Computed values

HISS gives interstitial H next to interstitial N in monoclinic HfO2 (space group P21/c) (net spin 1 μB at charge +1 and 0 μB at charge 0, in a metastable form at charge 0) (remark: one charge is never the lowest (negative U); the host also self-traps holes; such values missed their lab check) a vertical emission energy for radiative capture of a hole by the defect in charge state 0 of 1.15 eV and a vertical photoionisation energy for hole release from charge state +1 of 4.31 eV.